DFT results

compound, symmetry, system, theory, result, measured
(11-1) Lu2NiGe6 surface, C2/m, non-spin-polarized, r2SCAN+rVV10, surface energy 1.40 J/m2, -
Sc4N3H3, C2/m, -, DFT-r2SCAN, bulk modulus 134 GPa, -
TaSe2, Pmma, -, r2SCAN+D4, density 8.06 g/cm³; energy above competing phases 55 meV/atom; states at Fermi level 0.26 per eV per atom, "TaSe2 (2H, P63/mmc): density = 8.669 g/cm³"
(021) Y2Hf4Ga3N3 surface, Cmcm, -, DFT-r2SCAN, surface energy 1.72 J/m2, -
Sr2Ta2O7, Cmcm, -, DD-RSH-CAM with spin-orbit coupling, calculated band gap 5.71 eV, band gap = 4.5 eV
(110) Zr3Ni3Sb4 surface, I-43d, -, the study of adsorption in HSE06+D4 (starting from r2SCAN's structures), adsorption energy of C by HSE06+D4 2.14 eV, -
FeB, Cmcm, -, DFT-r2SCAN, density 6.88 g/cm³; energy above competing phases -50 meV/atom; cohesive energy 5.68 eV/atom; states at Fermi level 0.46 per eV per atom, FeB (Pnma): density = 6.75 g/cm³
ZnAlON, P42/m, -, DFT-r2SCAN, energy of formation -1.65 eV/atom, -